{"formula": "gaseous SiCpMe", "case": "name: (cyclopentadienyl)(methyl)silicon", "xc": "binary-encounter-Bethe (BEB) theory on Hartree-Fock orbitals with an ωB97M-V threshold", "remark": "not checked against measurements", "total electron-impact ionization cross section at 70 eV [Å²]": 17.7, "total electron-impact ionization cross section at 100 eV [Å²]": 16.9, "total electron-impact ionization cross section at 200 eV [Å²]": 13.0, "total electron-impact ionization cross section at 500 eV [Å²]": 7.48, "total electron-impact ionization cross section at 1000 eV [Å²]": 4.50}
{"formula": "reaction Ir(MeCp)* → Ir* + (MeCp)* on Ir(211)", "xc": "harmonic transition-state theory on r2SCAN+rVV10//rev-vdW-DF2", "remark": "the same calculation in rev-vdW-DF2 missed its lab check on barriers; DFT didn't follow the whole path; the saddle is mainly another motion than the bond's breaking", "log10 of the forward rate constant in s⁻¹ (200 °C)": -2.2, "log10 of the forward rate constant in s⁻¹ (300 °C)": 0.5, "log10 of the forward rate constant in s⁻¹ (400 °C)": 2.4, "log10 of the backward rate constant in s⁻¹ (300 °C, per site at unit coverages)": 1.3}
{"formula": "wurtzite AlN", "sg": "P63mc", "case": "interstitial Ta, charge +5, no free-carrier scattering, averaged over directions", "xc": "r2SCAN + T-matrix and Boltzmann transport", "remark": "this method missed its lab check on dopants that give free carriers; the defect's scattering is probably a little low", "threshold defect concentration (lowering the lattice thermal conductivity at 300 K by 10%) [cm⁻³]": 1.3e+18, "threshold defect concentration (lowering the lattice thermal conductivity at 300 K by 50%) [cm⁻³]": 1.8e+19}
{"formula": "clean (100) surface of TiN", "case": "reaction [C5H7O2]* + Mo(NMe2)4 → NMe2* + [C5H7O2]Mo(NMe2)3* (Mo(NMe2)4 = tetrakis(dimethylamido)molybdenum) at a full inhibitor layer of acetylacetone (enol) (bound by Hacac → C5H7O2* + ½ H2; 3.4 per nm²), less one molecule per cell,, 1.78 nm² cell, gas at 10 Pa", "xc": "transition-state theory on optB88-vdW//r2SCAN+rVV10", "remark": "not checked against measurements; an unconfirmed saddle; other bonds change too; the product can fall back, so it assumes a further step that takes 1 s; with estimated vibrations", "log10 of the net rate per site in s⁻¹, ignoring competing reactions (150 °C)": -27.3, "log10 of the net rate per site in s⁻¹, ignoring competing reactions (250 °C)": -23.4, "log10 of the net rate per site in s⁻¹, ignoring competing reactions (350 °C)": -21.3}
{"formula": "the reaction SiFI2* → SiFI* + I* on Si-terminated NiSi2(111)", "xc": "optB88-vdW//rev-vdW-DF2", "remark": "not checked against measurements", "reaction energy (each species adsorbed separately) [eV]": -0.04}
{"formula": "clean NiSi(010) (Pnma setting, b the shortest axis)", "case": "surface Ni atom (bonded to H and 4 Si, and to Si of the adsorbate; 0.1 Å above the adsorbate-free surface's top heavy atom) beside reacted SiH3 (split into SiH2 (on Ni and Si) and H (on Si)), coverage 0.89 per nm²", "xc": "r2SCAN ΔSCF on r2SCAN+rVV10 geometries", "remark": "its lab check passed, but had no case like this; the thin slab distorts; the surface is metastable, as it has a lower form; other products may be lower", "core-level Ni 2p3/2 binding-energy shift (relative to the substrate's own line) [eV]": -0.71, "initial-state part of the Ni 2p3/2 shift (relative to the substrate's own line) [eV]": -0.66, "final-state (screening) part of the Ni 2p3/2 shift (relative to the substrate's own line) [eV]": -0.05}
{"formula": "bare Rh(111)", "case": "ordered monolayer of the thiol C8H18S (R-SH → RS* + ½ H2, R = octyl), 5.36 molecules per nm², 1 per cell", "xc": "rev-vdW-DF2", "remark": "this kind of calculation missed its lab check", "monolayer thickness (from the uncoated surface's top atom to the molecules', not counting H) [Å]": 12.2}
{"formula": "Mo(CO)6 adsorbed on Si(100)-(2×1), with one H on each dimer atom", "case": "coverage 0.85 per nm², intact", "xc": "RPA@PBEsol//r2SCAN+rVV10", "remark": "not checked against measurements", "adsorption energy (negative if bound) [eV]": -0.35}